First-principles data

GGA-PBEsol gives ZrAgZn2 in Fm-3m a N(E) within ~0.2 eV of EF of 0.453 states/eV per atom, an average electron speed at the Fermi level of 5.064 10⁵ m/s, a polycrystalline shear modulus in the Voigt-Reuss-Hill approximation of 45.72 GPa, a Young's modulus (Voigt–Reuss–Hill average) of 121.7 GPa, a single-crystal elastic constant C11 of 158.2 GPa and a single-crystal elastic constant C12 of 100.6 GPa. LAK predicts that WGeO4 in P4/mmm (at 6 GPa) has a N(E) within ~0.2 eV of EF of 0.559 states/eV per atom. TM predicts that MoCr2C in #63 (+1.5% axial strain in the [100] direction) has a N(E) within ~0.2 eV of EF of 0.737 states/eV per atom. rev-vdW-DF2 predicts that Pt2Se3 in R-3m (-1% biaxial strain in the (0001) plane) has a N(E) within ~0.2 eV of EF of 0.280 states/eV per atom, a strain energy Es of 2.251 meV atom⁻¹ and a ⟨σ∥⟩ (tension positive) of -1.805 GPa. rSCAN gives La4SnSe3 in I4/mmm (-2.25% uniaxial strain along [110]) a N(E) within ~0.2 eV of EF of 0.430 states/eV per atom. vdW-DF2 gives ScCu2Co in P4/mmm a N(E) within ~0.2 eV of EF of 0.254 states/eV per atom and an average electron speed at the Fermi level of 3.773 10⁵ m/s. GGA-PBEsol predicts that SrPd2GaAl in #119 has a N(E) within ~0.2 eV of EF of 0.499 states/eV per atom. r²SCAN predicts that Na2AgCl in #63 has a N(E) within ~0.2 eV of EF of 0.141 states/eV per atom. GGA-PBEsol predicts that LuB2C2 in #127 (shear strain of +4.5% between the [110] and [001] directions) has a N(E) within ~0.2 eV of EF of 0.150 states/eV per atom, a strain energy Es of 5.067 meV atom⁻¹ and a shear stress component of 3.966 GPa. HISS gives BaPt4Ag in #216 a N(E) within ~0.2 eV of EF of 0.410 states/eV per atom. optPBE-vdW predicts that V5Pd in C2/m (-2.25% biaxial strain in the (001) plane) has a N(E) within ~0.2 eV of EF of 0.919 states/eV per atom. OFR2 predicts that Ta2Al3 in #63 (at p = 10 GPa) has a N(E) within ~0.2 eV of EF of 0.556 states/eV per atom. SCAN predicts that In3Sb2As in #139 (+1.6% axial strain in the [110] direction) has a N(E) within ~0.2 eV of EF of 0.558 states/eV per atom. LDA gives W2Ru5Ni in Amm2 (+1% biaxial strain in the (001) plane) a N(E) within ~0.2 eV of EF of 0.720 states/eV per atom. GGA-PBEsol gives W3Co2Al3 in #189 (same cell size and shape as Ti3Co2Al3) a N(E) within ~0.2 eV of EF of 0.790 states/eV per atom, a polycrystalline shear modulus in the Voigt-Reuss-Hill approximation of 60.82 GPa, a Young's modulus (Voigt–Reuss–Hill average) of 165.7 GPa, a single-crystal elastic constant C11 of 277.4 GPa, a single-crystal elastic constant C12 of 148.2 GPa and a single-crystal elastic constant C13 of 178.2 GPa. GGA-PBEsol predicts that MoGaO2 in R-3m has a N(E) within ~0.2 eV of EF of 0.386 states/eV per atom and an average electron speed at the Fermi level of 6.150 10⁵ m/s.